First-principles data

Formula & Case & Functional & Remark & Quadrupole coupling C_Q of ⁶⁷Zn [MHz] \\
\hline
underdense amorphous InGaZnO4 of density 5.24 g/cm³ & Zn atom (bonded to 4 O at 1.94 to 2.05 Å), no defects, quench #1 & HSE06 on r²SCAN geometries & such values missed their lab check; a learned potential made the glass & 20.8 \\